Formula  Space group  Method  Remark  ω_max(Γ) [cm⁻¹]
RuRh2Pt  I-4m2, No. 119  PBEsol  without LO-TO splitting  222